Computed values

According to r²SCAN, Hf_Zn-H complex near the a-Al2O3/a-InGaZn4O7 interface (2.3 Å into the amorphous InGaZn4O7 from interface 1) (remark: one site in one model; not checked against measurements) has a binding energy versus interstitial H 6.9 Å into amorphous InGaZn4O7, positive if bound, p-type limit with E_F at the a-InGaZn4O7 VBM of -0.68 eV, an E_b(H) referenced to H interstitial 6.9 Å inside a-InGaZn4O7, bound > 0, E_F = midgap of a-InGaZn4O7 of -0.68 eV and a H binding energy relative to interstitial H 6.9 Å into a-InGaZn4O7, positive if bound, E_F at the CBM of a-InGaZn4O7 of -0.68 eV.